hexagonal Ba₃SnO₃Te (space group P6₃mc); an independent-particle absorption spectrum (r²SCAN, shifted to HSE06's gap); birefringence at 589 nm 0.002; refractive index at 589 nm 2.34; computed height of the onset of absorption above the band gap 0.40 eV
rhombohedral TiGe₂N₄ (space group R-3); an independent-particle absorption spectrum (r²SCAN, shifted to HSE06's gap); birefringence at 589 nm 0.019; refractive index at 589 nm 2.37; computed height of the onset of absorption above the band gap 0.60 eV
hexagonal HgGa₂Se₂ (space group P-6m2); an independent-particle absorption spectrum (r²SCAN+rVV10, shifted to HSE06's gap); birefringence at 589 nm 0.149; refractive index at 589 nm 3.10; computed height of the onset of absorption above the band gap 0.28 eV
monoclinic MgCdSi₂Se₆ (space group C2); an independent-particle absorption spectrum (r²SCAN, shifted to HSE06's gap); birefringence at 589 nm 0.100; refractive index at 589 nm 2.46; computed height of the onset of absorption above the band gap 0.27 eV
triclinic Hg₂TaOF₄ (space group P-1); an independent-particle absorption spectrum (r²SCAN+rVV10, shifted to HSE06's gap); birefringence at 589 nm 2.270; refractive index at 589 nm 2.92; computed height of the onset of absorption above the band gap 0.69 eV
monoclinic LiNbMoO₆ (space group Pc); an independent-particle absorption spectrum (r²SCAN, shifted to HSE06's gap); birefringence at 589 nm 0.144; refractive index at 589 nm 2.36; computed height of the onset of absorption above the band gap 0.65 eV
monoclinic RbCuZnI₆ (space group P2); an independent-particle absorption spectrum (r²SCAN+rVV10, shifted to HSE06's gap); birefringence at 589 nm 0.479; computed height of the onset of absorption above the band gap 0.09 eV
K2Au2SnS4 (space group P-1); an independent-particle absorption spectrum (r²SCAN+rVV10, shifted to HSE06's gap); birefringence at 589 nm 0.152; refractive index at 589 nm 2.38; computed height of the onset of absorption above the band gap 0.47 eV
LiYS2 (space group R-3m); an independent-particle absorption spectrum (r²SCAN, shifted to HSE06's gap); birefringence at 589 nm 0.102; refractive index at 589 nm 2.41; computed height of the onset of absorption above the band gap 1.11 eV
orthorhombic RbCu₂TaS₄ (space group Ama2); an independent-particle absorption spectrum (r²SCAN, shifted to HSE06's gap); birefringence at 589 nm 0.131; refractive index at 589 nm 2.40; computed height of the onset of absorption above the band gap 0.21 eV
ThTiBr8 (space group I-4); an independent-particle absorption spectrum (r²SCAN+rVV10, shifted to HSE06's gap); birefringence at 589 nm 0.071; refractive index at 589 nm 2.21; computed height of the onset of absorption above the band gap 0.05 eV
tetragonal Cs₂PdI₄ (space group P4/mmm); an independent-particle absorption spectrum (r²SCAN+rVV10, shifted to HSE06's gap); birefringence at 589 nm 0.419; refractive index at 589 nm 2.04; computed height of the onset of absorption above the band gap 0.85 eV
NaNbOF4 (space group Cc); an independent-particle absorption spectrum (r²SCAN+rVV10, shifted to HSE06's gap); birefringence at 589 nm 0.194; refractive index at 589 nm 1.62; computed height of the onset of absorption above the band gap 0.02 eV
NaSn2Br5 (space group P21/m); an independent-particle absorption spectrum (r²SCAN+rVV10, shifted to HSE06's gap); birefringence at 589 nm 0.116; refractive index at 589 nm 2.25; computed height of the onset of absorption above the band gap 0.09 eV
monoclinic Hg₃TiTcO₃F₇ (space group Pc); an independent-particle absorption spectrum (r²SCAN, shifted to HSE06's gap); birefringence at 589 nm 1.412; refractive index at 589 nm 2.75; computed height of the onset of absorption above the band gap 0.06 eV
rhombohedral Hg₃SnF₆ (space group R-3); an independent-particle absorption spectrum (r²SCAN+rVV10, shifted to HSE06's gap); birefringence at 589 nm 0.997; refractive index at 589 nm 2.25; computed height of the onset of absorption above the band gap 0.47 eV